PET-OMat-S (machine-learned potential) predicts that the (10-10) surface of HfMoAs (P-62m) (6.1 Å film) has an E_surf of 1.8 J/m^2.

BLYP predicts that NiCo₂Fe(11-20) (R3m, no. 160) (6.2-Å-thick slab) (remark: doubtful: it includes the strain energy of another functional's geometry) has an E_surf of 2.0 J/m^2.

HSE06 predicts that orthorhombic tungsten phosphide(110) (4.2-Å-thick slab) (remark: doubtful: it includes the strain energy of another functional's geometry) has an E_surf of 2.3 J/m^2.

r2SCAN+SOC gives Zr₅Se₄(110) (I4/m, no. 87) (14.6-Å-thick slab) (remark: doubtful: it includes the strain energy of another functional's geometry) an E_surf of 0.6 J/m^2.

PET-OMat-S (machine-learned potential) gives GaRhZr₄(100) (I422, no. 97) (6.6-Å-thick slab) an E_surf of 1.7 J/m^2.

r2SCAN predicts that Al₂InSc₂N₅(010) (Imm2, no. 44) (8.8-Å-thick slab) has an E_surf of 1.1 J/m^2.

PET-OMAD-S (machine-learned potential) predicts that PtIrLaSi₂(100) (P4/nmm, no. 129) (8.4-Å-thick slab) has an E_surf of 1.5 J/m^2.

r2SCAN gives the (100) surface of Hg4ZnS5 (I-4m2) (6.1 Å film) (remark: doubtful: it includes the strain energy of another functional's geometry) an E_surf of 0.3 J/m^2.

r2SCAN gives InHf₅(10-10) (P-62m, no. 189) (14.1-Å-thick slab) an E_surf of 2.2 J/m^2.

PBEsol predicts that Ga₂Au₄Y₃(010) (C2/m, no. 12) (6.8-Å-thick slab) has an E_surf of 1.5 J/m^2.

HSEsol predicts that the (11-20) surface of BaIrAlO6 (P312) (7.6 Å film) (remark: doubtful: it includes the strain energy of another functional's geometry) has an E_surf of 0.7 J/m^2.

HSE06 gives Mn₂PAs(100) (Pmn2₁, no. 31) (9.7-Å-thick slab) (remark: doubtful: it includes the strain energy of another functional's geometry) an E_surf of 0.8 J/m^2.

r2SCAN predicts that the (0001) surface of Fe2Co2Al (R-3m) (8.3 Å film) (remark: doubtful: it includes the strain energy of another functional's geometry) has an E_surf of 2.7 J/m^2.

LDA gives Au₃Pd₂La₂(001) (C2/m, no. 12) (13.4-Å-thick slab) (remark: doubtful: it includes the strain energy of another functional's geometry) an E_surf of 1.4 J/m^2.

PBEsol predicts that the (11-20) surface of TiPd2In (P63/mmc) (8.7 Å film) has an E_surf of 1.7 J/m^2.

SevenNet-0 (machine-learned potential) gives Pb₂Lu(100) (I4/mmm, no. 139) (9.6-Å-thick slab) an E_surf of 0.4 J/m^2.